With LDA, we obtain for Nb2CS MAX phase (space group No. 194) (remark: doubtful: it includes the strain energy of another functional's geometry) an energy of formation of -1.05 eV/atom.
With GGA-PBE, we obtain for Rb2NiBi2 (space group No. 63) an energy of formation of -0.21 eV/atom.
With rev-vdW-DF2, we obtain for PtMoSe3Te (space group No. 156) an energy of formation of -0.17 eV/atom.
Calculations on NaTa3O8 (space group No. 59) with GGA-PBEsol yield an energy of formation of -2.79 eV/atom.
Calculations on La2RuAlO6 (space group No. 123) with r2SCAN+rVV10 (remark: doubtful: it includes the strain energy of another functional's geometry) yield an energy of formation of -3.03 eV/atom.
With r²SCAN, we obtain for Sn2GeSeTe2 (space group P-3m1) an energy of formation of -0.22 eV/atom.
With WC, we obtain for Pb3SSe2 (space group No. 139) (remark: doubtful: it includes the strain energy of another functional's geometry) an energy of formation of -0.54 eV/atom.
Calculations on Na4CuO3 (space group No. 9) with r²SCAN yield an energy of formation of -1.28 eV/atom.
Calculations on YPt2AlP (space group No. 129) with LDA (remark: doubtful: it includes the strain energy of another functional's geometry) yield an energy of formation of -1.06 eV/atom.
Calculations on a sheet of Zr3SnS8 with r²SCAN (remark: doubtful: it includes the strain energy of another functional's geometry) yield an energy of formation of -1.41 eV/atom.
With r²SCAN, we obtain for In2GaAl3N3As3 (space group Cm) an energy of formation of -0.41 eV/atom.
Calculations on Tl2Ge2Br3I3 (space group No. 8) with LAK (remark: doubtful: it includes the strain energy of another functional's geometry) yield an energy of formation of -0.75 eV/atom.
With GGA-PBE, we obtain for Ti4TeSe3 (space group No. 187) an energy of formation of -0.96 eV/atom.
Calculations on LaYCr2O6 (space group No. 146) with r2SCAN+rVV10 (remark: doubtful: it includes the strain energy of another functional's geometry) yield an energy of formation of -3.25 eV/atom.
Calculations on ZrHfH4 (space group No. 12) with GGA-PBE yield an energy of formation of -0.53 eV/atom.
With PBE+U, we obtain for Ca2NiF6 (space group No. 64) an energy of formation of -3.56 eV/atom.